Simulation summary

At the PET-OMat-S (machine-learned potential) level, Mg4Zn3O7 [I4/mmm, no. 139] shows a G_H of 86.58 GPa, a VRH Young's modulus of 219.3 GPa, a stiffness matrix element C11 of 291.8 GPa, a stiffness matrix element C12 of 64.32 GPa, a stiffness matrix element C13 of 115.9 GPa and a stiffness matrix element C33 of 234.1 GPa. At the MACE-MPA-0 (machine-learned potential) level, Sn4MgSe2Te3 [R3m, no. 160] shows a G_H of 14.76 GPa, a VRH Young's modulus of 38.15 GPa, a stiffness matrix element C11 of 55.99 GPa, a stiffness matrix element C12 of 24.36 GPa, a stiffness matrix element C13 of 21.73 GPa and a stiffness matrix element C33 of 35.72 GPa. At the MACE-MPA-0 (machine-learned potential) level, Cs2AgIrCl6 [Fm-3m] shows a G_H of 12.13 GPa, a VRH Young's modulus of 30.72 GPa, a stiffness matrix element C11 of 38.01 GPa, a stiffness matrix element C12 of 13.85 GPa, a stiffness matrix element C44 of 12.16 GPa and a ν_H of 0.266. According to PET-OMat-S (machine-learned potential), ScHfCu2 [I4/mmm, no. 139] has a G_H of 42.24 GPa, a VRH Young's modulus of 112.1 GPa, a stiffness matrix element C11 of 171.2 GPa, a stiffness matrix element C12 of 63.65 GPa, a stiffness matrix element C13 of 88.08 GPa and a stiffness matrix element C33 of 147.2 GPa. According to PET-MAD-S 1.6 (machine-learned potential), AlSc2Zr [P4/mmm, no. 123] has a G_H of 47.83 GPa, a VRH Young's modulus of 117.2 GPa, a stiffness matrix element C11 of 118.5 GPa, a stiffness matrix element C12 of 44.29 GPa, a stiffness matrix element C13 of 51.34 GPa and a stiffness matrix element C33 of 108.4 GPa. According to SevenNet-l3i5 (machine-learned potential), Cd2Ag3 [Immm, no. 71] has a G_H of 10.15 GPa, a VRH Young's modulus of 29.15 GPa, a ν_H of 0.435, an isotropic aggregate V_P of 3.059 km s⁻¹, a speed of sound (shear waves, polycrystal) of 1.035 km s⁻¹ and an elastic Debye temperature θ_D of 130.9 K. At the r2SCAN meta-GGA level, ScCuSe2 [C2/m, no. 12] shows a G_H of 32.22 GPa, a VRH Young's modulus of 82.35 GPa, a ν_H of 0.278, an isotropic aggregate V_P of 4.440 km s⁻¹ and a speed of sound (shear waves, polycrystal) of 2.463 km s⁻¹. At the PET-MAD-S 1.6+D3(BJ) (machine-learned potential) level, MgHgSiGeP4 [I-4, no. 82] shows a G_H of 36.40 GPa, a VRH Young's modulus of 94.03 GPa, a stiffness matrix element C11 of 111.5 GPa, a stiffness matrix element C12 of 60.37 GPa, a stiffness matrix element C13 of 59.32 GPa and a stiffness matrix element C33 of 97.33 GPa. According to PET-OMat-S (machine-learned potential), Mg3ZnSe2Te2 [R3m, no. 160] has a G_H of 15.54 GPa, a VRH Young's modulus of 41.32 GPa, a stiffness matrix element C11 of 65.69 GPa, a stiffness matrix element C12 of 30.39 GPa, a stiffness matrix element C13 of 25.67 GPa and a stiffness matrix element C33 of 69.46 GPa. At the PET-MAD-S 1.6 (machine-learned potential) level, Ta3Ti2W [Cmmm] shows a G_H of 26.29 GPa, a VRH Young's modulus of 74.05 GPa, a ν_H of 0.408, an isotropic aggregate V_P of 3.598 km s⁻¹, a speed of sound (shear waves, polycrystal) of 1.417 km s⁻¹ and an elastic Debye temperature θ_D of 184.6 K. According to PET-MAD-S 1.6+D3(BJ) (machine-learned potential), Fr2S3 [Cmc21] has a G_H of 6.90 GPa, a VRH Young's modulus of 18.00 GPa, a highest phonon frequency at q = 0 for the cell used in the calculation of 475.2 cm-1, a ν_H of 0.304, an isotropic aggregate V_P of 2.216 km s⁻¹ and a speed of sound (shear waves, polycrystal) of 1.176 km s⁻¹. At the PET-OMAD-S (machine-learned potential) level, NiSc [Pm-3m] shows a G_H of 46.70 GPa, a VRH Young's modulus of 122.8 GPa, a stiffness matrix element C11 of 160.4 GPa, a stiffness matrix element C12 of 85.93 GPa, a stiffness matrix element C44 of 54.32 GPa and a highest phonon frequency at q = 0 for the cell used in the calculation of 256.9 cm-1.